Simulation summary

crystal; symmetry; case; functional; result
rhombohedral La2NiIr3; R-3m; -; DFT-PBE; "theoretical density 13.58 g/cm3; decomposition energy (negative if stable) -16 meV per atom; atomization energy per atom 6.51 eV per atom; density of states at the Fermi energy 0.63 per eV per atom"
dolomite calcium magnesium dicarbonate; R-3; gap: HSE06, wavelength: 589, thickness: 500; an independent-particle absorption spectrum with spin-orbit coupling (r2SCAN, with HSE06's shift); "calculated absorption onset relative to the band gap with spin–orbit coupling 0.47 eV; SOC-included refractive index at a wavelength of 589 nm 1.64; birefringence at 589 nm with SOC 0.177"
KBiF4; Pmmn; -; DFT-r2SCAN; "ω_max(Γ) without LO-TO splitting 465 cm-1; dS/dΩ of the strongest Raman line within 120–400 cm⁻¹ 19.5 10⁻⁹ per cm and steradian; total Raman dS/dΩ (non-LO modes, 120–400 cm⁻¹) 102.7 10⁻⁹ per cm and steradian; area of the most intense Raman band in the 120–400 cm⁻¹ range as a percentage of the full-spectrum area 11 %"
SbOBr; Cmcm; -; DFT-HSE06; calculated E_g 1.45 eV
K2ZnBr4; P21; -; r2SCAN+rVV10; "theoretical density 3.43 g/cm3; decomposition energy (negative if stable) -18 meV per atom; atomization energy per atom 2.95 eV per atom"
orthorhombic K4Cu2Te5; Imm2; compare: mixture; DFT (LDA); "V_0 (LDA) 29.78 Å3/atom; LDA-calculated formation enthalpy ΔH_f at 0 K -0.630 eV per atom"
Mg2InB3; P-6m2; element: In, at: M; a learned potential, harmonic, on a structure that the potential relaxed and DFT didn't; "lowest zone-center optical phonon frequency (MLIP, imaginary shown as negative) -97 cm-1; ω_max(Γ) (MLIP, no LO-TO splitting) 720 cm-1; MLIP-predicted frequency of the softest cell-doubling mode (negative for an unstable mode) -97 cm-1; wavenumber of the largest imaginary mode from a machine-learned force field (written as negative, 0 if absent) -97 cm-1; highest phonon frequency from a machine-learned interatomic potential 847 cm-1; lowest phonon frequency at the M point from a machine-learning potential (negative if imaginary) 32 cm-1"
orthorhombic YPtGe2; Immm; -; DFT-r2SCAN; net magnetization 0.00 μB per atom
hexagonal Re3N; P-6m2; -; DFT-r2SCAN; ρ(300 K) 14.4 micro-ohm cm
Au3InSb2; P-62m; -; r2SCAN+rVV10; net magnetization 0.00 μB per atom
BaMn2N2; I4/mmm; -; DFT-r2SCAN; "theoretical density 6.28 g/cm3; decomposition energy (negative if stable) 12 meV per atom; atomization energy per atom 4.28 eV per atom"
cubic Sr3AlN; Pm-3m; -; DFT-r2SCAN; "theoretical density 3.47 g/cm3; decomposition energy (negative if stable) 255 meV per atom; atomization energy per atom 3.15 eV per atom; density of states at the Fermi energy 1.03 per eV per atom"
triclinic KNaP2O6; P1; -; r2SCAN+rVV10; ΔH_f -2.44 eV per atom
tetragonal LuHS; P4/nmm; -; r2SCAN+D4; mean atomic volume 14.2 Å3/atom
Mg2HgTe3; P3m1; -; r2SCAN+rVV10 with independent particles and r2SCAN+rVV10's gap, where absorption reaches 1 per μm; optical absorption edge taken at α = 1 μm⁻¹ 1.01 eV
tetragonal tetralithium orthosilicate; P42/m; -; DFT-r2SCAN; net magnetization 0.00 μB per atom
rhombohedral KBa2NH2; R-3m; -; DFT-r2SCAN; "theoretical density 4.00 g/cm3; decomposition energy (negative if stable) 21 meV per atom; atomization energy per atom 2.95 eV per atom"
monoclinic W3O6(BO3)2; Cm; -; at 0 K, r2SCAN; "maximum clamped Pockels coefficient r^S 18.07 pm/V; clamped (n³r)_max 127.8 pm/V; maximum clamped n³r/ε (ε along the applied field) 15.60 pm/V"
orthorhombic ZrNiGeSi2; Cmmm; -; DFT-PBE; ΔH_f -0.51 eV per atom
hexagonal La2Os2I; P-6m2; -; r2SCAN+rVV10; mean atomic volume 28.7 Å3/atom
rhombohedral TaMoS4; R3m; -; r2SCAN+rVV10; ΔH_f -1.08 eV per atom
tetragonal CsIr2As2; I4/mmm; -; DFT-PBEsol; net magnetization 0.00 μB per atom
orthorhombic ZnBe2S3; Pmn21; -; DFT-HSE06; calculated E_g 3.68 eV
tetragonal ScAsTe; P4/nmm; -; DFT-r2SCAN; "electrical resistivity due to phonon scattering at 300 K in the direction of highest conductivity, calculated with r²SCAN 34.37 micro-ohm cm; maximum-to-minimum directional resistivity ratio from the r²SCAN functional 2.98; r2SCAN electron-phonon resistivity at 77 K in the Ziman approximation 8.75 micro-ohm cm; temperature coefficient of resistivity (TCR) due to electron-phonon scattering at 300 K, calculated with r2SCAN 0.347 % per K; Drude mean free time of electrons at 300 K from the r2SCAN functional 4.2 fs; r2SCAN plasma frequency 5.13 eV"
tetragonal K5LiO2S; P4/mmm; -; PBEsol, with HSE06's band energies; "τ_m (holes) 2 fs; hole mobility μ_h along the most favorable axis, calculated with full matrix elements 1 cm²/(V s); hole DOS effective mass from the HSE06 band structure 7.91 m_0; c-axis hole mobility (tetragonal, trigonal or hexagonal crystal) 0 cm²/(V s); p-type Seebeck coefficient magnitude predicted by that model for 10¹⁸ carriers/cm³ 740 uV/K; product of the hole mobility and the 3/2 power of the relative DOS effective mass 16 cm²/(V s)"
rhombohedral K3(CO3)F; R3m; -; DFT-r2SCAN; static ε_r 6.8
triclinic KBiTi2O6; P1; -; DFT-r2SCAN; ΔH_f -2.66 eV per atom
In4Te5; P-3m1; -; r2SCAN+rVV10; "solar absorptance of a flat surface 53 %; −ε_1/ε_2 at 1064 nm 0.61; optical reflectivity at a wavelength of 1064 nm 53 %; luminous transmittance in daylight (10 nm film) 29 %; difference in reflectivity between polarization directions at a wavelength of 1064 nm 26 points"
rhombohedral Cs3TlCl4; R3m; -; DFT-r2SCAN; "electron density-of-states effective mass 1.353 m_0; electron effective mass in the lightest direction 1.217 m_0; heaviest principal electron mass 1.263 m_0; vertical energy gap from the conduction band edge to the next band up 0.10 eV; DOS effective mass m_d* for holes 0.864 m_0; m_h* along the lightest direction 0.921 m_0"
orthorhombic SrCaTi2O6; Pmc21; -; r2SCAN+rVV10; "B_0 168 GPa; shear modulus of elasticity 98 GPa; Young modulus 246 GPa"
ThAuSn; P3m1; -; DFT-r2SCAN; net magnetization 0.00 μB per atom
Li2Si6O13; Cc; -; r2SCAN+rVV10; "lowest Γ-point optical vibrational wavenumber 43 cm-1; top of the phonon spectrum at Γ with the LO–TO correction applied 1264 cm-1"